Relaxed structures from a DFT study of the gas-phase addition CrO2Cl2 + N2H4 → CrO(NH2NH)(OH)Cl2

They can include metastable forms and fragments. Learned potentials proposed many of the starting structures.

A free molecule (2 Cl, 1 Cr, 4 H, 2 N and 2 O atoms, singlet), relaxed in ωB97X-D3(BJ):
11
pbc="F F F"
Cr 0.444 -0.889 0.312
Cl -1.213 -1.945 -0.727
Cl 0.081 -2.197 2.105
N 0.283 0.425 -0.969
H 0.832 0.434 -1.828
N -0.599 1.349 -0.909
H -1.028 1.44 0.014
H -0.686 2.048 -1.634
O 0.131 0.515 1.431
H -0.074 0.174 2.314
O 1.828 -1.355 -0.108

A free molecule (2 Cl, 1 Cr, 4 H, 2 N and 2 O atoms, singlet), relaxed in ωB97X-D3(BJ):
11
pbc="F F F"
Cr 0.398 -0.976 0.383
Cl -0.542 -2.395 -1.016
Cl -0.03 -2.299 2.099
N -0.053 0.351 -1.083
H -0.191 0.069 -2.047
N -0.209 1.636 -0.868
H -0.267 1.86 0.125
H -0.686 2.2 -1.558
O -0.116 0.432 1.398
H -0.209 0.171 2.324
O 1.905 -1.047 0.243

A free molecule (2 Cl, 1 Cr, 4 H, 2 N and 2 O atoms, triplet), relaxed in ωB97X-D3(BJ):
11
pbc="F F F"
Cr 0.408 -0.978 0.383
Cl -0.544 -2.385 -1.02
Cl -0.058 -2.29 2.095
N -0.032 0.356 -1.088
H -0.174 0.074 -2.051
N -0.226 1.635 -0.866
H -0.283 1.853 0.128
H -0.718 2.19 -1.552
O -0.089 0.439 1.396
H -0.194 0.179 2.32
O 1.91 -1.073 0.253
